Computed values

gaseous Ni(OAc), name: (acetato)nickel; CCSD(T)//ωB97X-D3(BJ) (remark: not checked against measurements; this method's vertical and adiabatic electronic energies are in an impossible order, so at least one is poor); vertical EA: 0.64 eV
near-surface diffusion of O deeper into Al/Ru-terminated RuAl(110), 10.5 oxygen adatoms per square nanometer (8 per cell), all left on the surface but the most weakly bound, which moves from its best surface site to its best buried site no deeper than 2.15 Å; RPBE on rescaled rev-vdW-DF2 geometries (remark: not checked against measurements; the saddle leads to a state with another adatom moved); overall ΔE‡ (no ZPE correction): 1.37 eV
Zn-doped rock-salt CaO (4 Zn replacing Ca in 16 formula units), one SQS supercell relaxed to zero stress, P1 symmetry, apc ≤ bpc ≤ cpc, monodomain, fixed-strain response at T = 0 K; PBEsol (remark: the same calculation in r2SCAN+rVV10 missed its lab check; functionals give different space groups); average static dielectric constant: 26.0; static dielectric tensor component εaa: 25.4; εb(0): 30.5; c-axis static κ: 22.3
4H-SiC, defect pair of S replacing C and Ge replacing Si, C(h) and Si(h) sites, M = 1 μB (q = +1) and 0 μB (q = 0); r2SCAN (remark: the pair isn't bound at some charges); ΔQ (+1/0): 1.15 amu^½ Å; largest atomic displacement between the +1 and 0 charge states: 0.17 Å
rutile SnO2 (P42/mnm, no. 136), Ru replacing Sn, overall spin moment 3 μB when the defect charge is +1, 2 μB when it is 0; HISS + one-dimensional multiphonon theory with HSE06 coupling (remark: other routes probably dominate; such values missed their lab check badly, and real capture can be far faster); σn (direct multiphonon, 300 K, q = +1): 4.2e-22 cm²
surface reaction Mo((CH3)3CN)2(N(CH3)2)2* -> Mo(CH3C(CH2)(CH3)N)((CH3)3CN)(N(CH3)2)2* + H* on CO/Mo(110) at 4.6 CO per nm², lateral cell area: 1.75 nm²; optB88-vdW//rev-vdW-DF2 (remark: the same calculation in rev-vdW-DF2 missed its lab check on clean surfaces' barriers); reaction barrier measured from the adsorbed reactant: 0.82 eV; ETS(covered) − ETS(clean), both relative to the gas phase: -0.36 eV
bare monoclinic HfO2(-111), reaction WCl5 → WCl4* + Cl* (dissociative adsorption), 1.31 nm² cell; ωB97M-V//r²SCAN+rVV10 (remark: not checked against measurements); E_ads of the unreacted molecule (negative = bound): -3.99 eV; reaction energy relative to the separated reactants: -4.17 eV; ΔE_rxn from the separated reactants to the product, at the most favourable site found: -4.39 eV
SiGe oxide etching by HF2⁻(aq) (cluster Ge(OH)3-OSiH3, Ge-O bond broken), etchant 1 mol dm⁻³, 1 additional explicit solvent water, associative mechanism; ωB97M-V/SMD//B3LYP-D4 (remark: this method missed its lab check; with so few waters the separated reactants lie too high, so the etchant seems too reactive); E_elec(RC) rel. to isolated reactants: -56.4 kJ/mol; TS1 electronic energy relative to the free reactants (Ge-F bond forms): -45.6 kJ/mol; E_elec rel. to isolated reactants (INT, adduct): -66.0 kJ/mol; electronic energy of TS2 (Ge-O bond cleavage and H transfer) relative to the separated reactants: -45.7 kJ/mol; electronic energy of the product complex relative to the isolated reactants: -83.8 kJ/mol